Simulation summary

Crystal & Space group & Case & Theory & Remark & Surface energy σ [J/m^2] \\
\hline
CrPdAs & Pnma & (001) surface, 15.1 Å film & DFT (r2SCAN) & doubtful: it includes the strain energy of another functional's geometry & 1.2 \\
Sc4AsSe3 & I4/mmm & (100) surface, 5.4 Å film & vdW-DF2 & doubtful: it includes the strain energy of another functional's geometry & 0.4 \\
MgCdZnSe$_{3}$ (magnesium cadmium zinc selenide) & Imm2 & (010)-oriented surface, 8.3 Å thick film & PBEsol+D3 & doubtful: it includes the strain energy of another functional's geometry & 0.6 \\
MoPt6Ni5 & Immm & (001) surface, 5.7 Å film & DFT (r2SCAN) & doubtful & 2.2 \\
CdZn$_{2}$Te$_{3}$ (cadmium zinc telluride) & Cmc2$_{1}$ & (100)-oriented surface, 19.7 Å thick film & DFT (r2SCAN) & - & 0.3 \\
Pt3Pd2 & I4/mmm & (110) surface, 3.9 Å film & rev-vdW-DF2 & doubtful: it includes the strain energy of another functional's geometry & 2.1 \\
ZrInSn intermetallic & Cmcm & (001)-oriented surface, 4.2 Å thick film & HSEsol & doubtful: it includes the strain energy of another functional's geometry & 1.2 \\
BaRh2In & R-3m & (11-20) surface, 9.2 Å film & vdW-DF-C09 & doubtful: it includes the strain energy of another functional's geometry & 1.3 \\
Ru2CoNiAl4 & I4/mmm & (100) surface, 10.4 Å film & HISS & doubtful: it includes the strain energy of another functional's geometry & 2.4 \\
TaAlN2 & P3m1 & (11-20) surface, 6.2 Å film & DFT (r2SCAN) & - & 1.3 \\
MnN (manganese nitride) & I4/m & (110)-oriented surface, 10.5 Å thick film & DFT (PBEsol) & - & 1.0 \\
GeTe$_{2}$(001) slab & C2/c & 11.5 Å thick film & DFT (r2SCAN) & - & 0.4 \\